Bi2Ge2O7 (P21/c) by r²SCAN -> shear modulus 29 GPa, elastic modulus 69 GPa
LiSr4CeCd4As7 (R3m) by r²SCAN -> shear modulus 31 GPa, elastic modulus 78 GPa
V3Mo3C5 (Cm) by r²SCAN -> shear modulus 162 GPa, elastic modulus 401 GPa
YCuSeS (P3m1) by r²SCAN -> shear modulus 35 GPa, elastic modulus 90 GPa
AgZn3 (P-6m2) by r²SCAN -> shear modulus 38 GPa, elastic modulus 100 GPa
La4NiOs6Pt (R-3m) by r²SCAN -> shear modulus 40.9 GPa, elastic modulus 114 GPa
ScTe (Fm-3m) by r²SCAN -> shear modulus 32 GPa, elastic modulus 83 GPa
Ca2FeTaO6 (R3) by r²SCAN+U+rVV10 -> shear modulus 83 GPa, elastic modulus 213 GPa
AgIn2AsS2 (P-4m2) by r²SCAN -> shear modulus 19 GPa, elastic modulus 51 GPa
LaYO2(O2) (Cm) by r²SCAN -> shear modulus 57 GPa, elastic modulus 152 GPa
HfZrGa6 (I4mm) by PBEsol -> shear modulus 76 GPa, elastic modulus 185 GPa
PbBrCl (Pnma) by r²SCAN -> shear modulus 13 GPa, elastic modulus 34 GPa
Pb9Mn3O16 (P-4n2) by r²SCAN+U -> shear modulus 15 GPa, elastic modulus 42 GPa
MnSi3C2N2 (P-4m2) by r²SCAN -> shear modulus 147 GPa, elastic modulus 357 GPa
Mn2Al9C5N (P3m1) by r²SCAN -> shear modulus 87 GPa, elastic modulus 212 GPa
Pt4IrSe4 (P21/c) by r²SCAN -> shear modulus 52 GPa, elastic modulus 140 GPa
Ni2Cr2Ge2O9 (P-3c1) by r²SCAN+U -> shear modulus 119 GPa, elastic modulus 304 GPa
CaPt2AuB (P4mm) by r²SCAN -> shear modulus 54 GPa, elastic modulus 146 GPa
Be6SiO8 (Pmn21) by r²SCAN -> shear modulus 130 GPa, elastic modulus 315 GPa
Sr4HfN4 (P-1) by r²SCAN -> shear modulus 34 GPa, elastic modulus 90 GPa
WSiO5 (Cc) by r²SCAN+U -> shear modulus 51 GPa, elastic modulus 113 GPa
MgHf3S6 (I41/amd) by r²SCAN+rVV10 -> shear modulus 25 GPa, elastic modulus 66 GPa
CsKPdC2 (P41212) by PBEsol -> shear modulus 14 GPa, elastic modulus 36 GPa
Ba2CaO3 (P-3m1) by r²SCAN -> shear modulus 42 GPa, elastic modulus 108 GPa
double perovskite LiLa2NbO6 by r²SCAN -> shear modulus 57 GPa, elastic modulus 144 GPa
RbK3PbGe3 (P-43n) by r²SCAN -> shear modulus 7 GPa, elastic modulus 18 GPa
W4Re3CN2 (P3m1) by r²SCAN -> shear modulus 205 GPa, elastic modulus 523 GPa
CaBi2O6 (P-31m) by r²SCAN+rVV10 -> shear modulus 45 GPa, elastic modulus 117 GPa
Mg2HfTiN4 (R-3m) by r²SCAN -> shear modulus 153 GPa, elastic modulus 368 GPa
CuMg2Se6 (P21/c) by r²SCAN+rVV10 -> shear modulus 30 GPa, elastic modulus 77 GPa
La3AlTiTe7 (P63) by r²SCAN -> shear modulus 20 GPa, elastic modulus 50 GPa
SrAg2SiSe4 (I222) by r²SCAN -> shear modulus 16 GPa, elastic modulus 42 GPa